Calculated properties

crystal & space group & case & theory & remark & result \\
\hline
Ba2CdB2O6 & C2/m & +3% uniaxial strain along [010] & N12 & - & theoretical bandgap energy 3.5 eV \\
SrCu2O2 & I41/amd & +2% uniaxial strain along [001] & GGA-PBEsol & - & static relative permittivity 14 \\
LuIn$_2$GaN$_4$ & P3m1 & - & PET-MAD-S 1.6 (machine-learned potential) & - & lowest ω$_{opt}$(Γ) (< 0 if imaginary) 58.05 cm-1; direction-averaged lattice contribution to the thermal conductivity at 300 K 34.23 W/mK; lattice thermal conductivity κ$_⊥$ (normal to c) at 300 K 39.93 W/mK; c-axis lattice thermal conductivity at 300 K 22.83 W/mK; average κ$_L$ at 300 K (isotopically pure) 34.61 W/mK \\
InGa6P7 & R3m & at 6 GPa & HISS & - & theoretical direct band gap 2.516 eV \\
InMnGaF$_6$ & P312 & biaxially strained by -3% in the (0001) plane & r2SCAN+rVV10 & - & highest spin magnetic moment among all atomic sites 4.404 μB; E$_{strained}$ − E$_{unstrained}$ 7.811 meV atom⁻¹; avg. in-plane stress (+ = tension) -2.563 GPa \\
Ca$_3$ZnV$_2$O$_8$ & R$\bar{3}$m & - & SOGGA & - & theoretical bandgap energy 0.0 eV \\
Hf2ZrSnSe8 & P3m1 & - & r2SCAN+D3(BJ) & - & directionally averaged hole effective mass (harmonic mean) 0.302 m0 \\
Sr2OBrI & C2/m & - & SevenNet-l3i5 (machine-learned potential) & - & bulk modulus B$_0$ 17 GPa \\
Cd$_4$SnTe$_5$ & I4/mmm & with the lattice vectors of Ca$_4$SnTe$_5$ & MACE-MPA-0 (machine-learned potential) & without LO-TO splitting & highest-frequency Γ mode without LO–TO splitting 77 cm-1 \\
Li$_2$TaNbO$_6$ & Amm2 & - & TASK & - & theoretical direct band gap 4.598 eV \\
rutile GeO2 & P42/mnm & +4.5% shear strain between [001] and [110] & LDA & - & E$_{strained}$ − E$_{unstrained}$ 8.773 meV atom⁻¹; σ$_{shear}$ 6.792 GPa \\
double perovskite Sr2AlTaO6 & Fm-3m & - & HSE & - & lowest ω$_{opt}$(Γ) (< 0 if imaginary) 52.75 cm-1 \\
PtCuZn & I4mm & - & GGA-PBEsol & without LO-TO splitting & highest-frequency Γ mode without LO–TO splitting 220 cm-1 \\
LaCa$_4$Mg & P4/mmm & - & SevenNet-0 (machine-learned potential) & - & bulk modulus B$_0$ 19 GPa \\
Ba$_2$PtAu & Amm2 & under 6 GPa pressure & HSE & - & volume 28 Å^3/atom \\
Ti$_3$IrPdIn$_3$ & P$\bar{6}$ & - & PET-MAD-S 1.6 (machine-learned potential) & without LO-TO splitting & highest-frequency Γ mode without LO–TO splitting 239 cm-1 \\
BaSr$_3$Mg$_2$Sb$_3$As & Cm & - & HSE & - & volume 34 Å^3/atom \\
SrPdAuSiGe & C2 & - & vdW-DF & doubtful: it includes the strain energy of another functional's geometry & formation energy referenced to the I$\bar{4}$m2 phases of SrPdAuSi$_2$ and SrPdAuGe$_2$ 0.237 meV atom⁻¹ \\
Ti$_3$Pt$_3$GeSi$_2$ & Imm2 & - & WC & doubtful & electron effective mass 0.53 m0 \\
BaScGeF & P4/nmm & on the lattice of BaAlGeF & HSE & - & lowest ω$_{opt}$(Γ) (< 0 if imaginary) 77.79 cm-1 \\
Cu2ZrSTe2 & C2/m & - & PET-OMat-S (machine-learned potential) & - & bulk modulus B$_0$ 42 GPa \\
HfMoPtS$_6$ & P3m1 & - & r2SCAN+rVV10 & - & mass density 6.186 g/cm³; average nearest-neighbor distance 2.449 Å; a-axis length 3.484 Å; cell length c 16.91 Å; average distance from the Mo site to its 6 nearest neighbors 2.462 Å \\
Cu$_3$Al$_3$SeS$_5$ & P31m & - & SOGGA & - & volume 19 Å^3/atom \\
Ni$_6$Ga$_4$AlSi & I4/mmm & - & MACE-MPA-0 (machine-learned potential) & - & bulk modulus B$_0$ 158 GPa \\
Na$_2$PbGeSe$_4$ & Cm & biaxially strained by +1.5% in the (010) plane & GGA-PBEsol & without LO-TO splitting & highest-frequency Γ mode without LO–TO splitting 262 cm-1 \\
BeOsPb & I4mm & - & r²SCAN & without LO-TO splitting & highest-frequency Γ mode without LO–TO splitting 471 cm-1 \\
BaSr$_2$Pb$_3$Se$_5$S & P1 & - & GGA-PBEsol & - & directionally averaged hole effective mass (harmonic mean) 0.331 m0; G$_{VRH}$ 26.48 GPa; polycrystalline Young's modulus (Hill) 67.27 GPa; frequency of the highest optical mode at Γ in the computed cell 189.0 cm-1; formation energy referenced to the C2/m phases of BaSr$_2$Pb$_3$S$_6$ and BaSr$_2$Pb$_3$Se$_6$ 3.598 meV atom⁻¹; VRH Poisson's ratio 0.270 \\
Y$_2$RuPdZn & Imm2 & - & r2SCAN+rVV10 & - & theoretical bandgap energy 0.0 eV \\
Cd4Bi & P-3m1 & - & HSE & - & E$_{form}$ 0.1 eV atom⁻¹ \\
Al$_4$NSb$_3$ & I$\bar{4}$2m & uniaxial [110] strain of +1.5% & HSE03+SOC & - & volume 23 Å^3/atom \\
Ca$_2$AgO$_6$I & R3 & - & DD-r2SCANH & - & theoretical bandgap energy 4.2 eV \\
Al$_7$PAs$_5$Sb & R3m & - & GGA-PBEsol & - & theoretical direct band gap 0.708 eV \\